Simulation summary

InGaZnO4 (P2/m), Si on Ga's site next to interstitial O, Ga and Zn ordered in rows, charge 0, spin 1/2, about C1 symmetry, nucleus: In with 6 O at 2.14 to 2.26 Å, 3.59 Å from the atom with the most spin; HSE (remark: this charge is never the stable one; the isotropic part lacks core polarization); principal ¹¹⁵In hyperfine value (smallest in size) 1.82 MHz; principal ¹¹⁵In hyperfine value (middle in size) 1.95 MHz; principal ¹¹⁵In hyperfine value (largest in size) 3.00 MHz
bixbyite In$_2$O$_3$, oxygen–silicon complex (O$_{\mathrm{i}}$–Si$_{\mathrm{In}}$), charge 0, spin 1/2, on the In site with 6 O at a mean 2.19 Å, about C1 symmetry, nucleus: In with 7 O at 2.09 to 2.47 Å, 2.09 Å from the atom with the most spin; HSE (remark: this charge is never the stable one; the isotropic part lacks core polarization); principal ¹¹⁵In hyperfine value (smallest in size) -81.8 MHz; principal ¹¹⁵In hyperfine value (middle in size) -84.0 MHz; principal ¹¹⁵In hyperfine value (largest in size) -88.2 MHz